Computed values

Calculations on Ba2SiS4 (space group Ama2) with GGA-PBEsol yield an effective mass of electrons of 0.87 m0. Calculations on Pb2AgYS4 (space group P2/m, No. 10) with GGA-PBEsol (remark: doubtful) yield an effective mass of electrons of 0.33 m0. With HSE06, we obtain for GaInS2Te (space group Cc, No. 9) an effective mass of electrons of 0.25 m0. Calculations on SnCu2Cl6 (space group R-3, No. 148) with LDA yield an effective mass of electrons of 0.31 m0. With rMS-RPBEl, we obtain for TiSiO4 (space group Cmmm) an effective mass of electrons of 0.87 m0. With r2SCAN+SOC, we obtain for TiCdN2 (space group R-3m, No. 166) an effective mass of electrons of 1.15 m0. With r2SCAN+rVV10, we obtain for Ca3Sr3As4P2 (space group P-62m, No. 189) an effective mass of electrons of 0.23 m0. Calculations on Zn3BeSeTe3 (space group R3m, No. 160) with r²SCAN yield an effective mass of electrons of 0.19 m0. With r²SCAN, we obtain for Zn2HgMgTe4 (space group P3m1, No. 156) an effective mass of electrons of 0.10 m0. Calculations on InAgGeS4 (space group I-4, No. 82) with MS-B86bl yield an effective mass of electrons of 0.25 m0. With OFR2, we obtain for PdBaO3 (space group C2/m, No. 12) (remark: doubtful) an effective mass of electrons of 1.08 m0. With r2SCAN+rVV10, we obtain for In2GeF4 (space group I4/mmm, No. 139) an effective mass of electrons of 0.25 m0.